AbA-BcB-stacked parallel H-WTe₂ bilayer, stacking listed bottom to top, anions in uppercase; rev-vdW-DF2 with spin-orbit coupling (remark: not checked against measurements); energy spacing between the highest and second-highest valence bands at K: 75 meV; atom-averaged electrostatic potential of the upper layer minus that of the lower layer: -53.7 mV